Sr2Ge2Se5 (P21/c): theory against experiment

Density
- calculated, DFT (r2SCAN): 4.86 g/cm³
- calculated, r2SCAN+rVV10: 4.98 g/cm³
- measured: 4.992 g/cm³ (monoclinic, calculated from lattice parameters)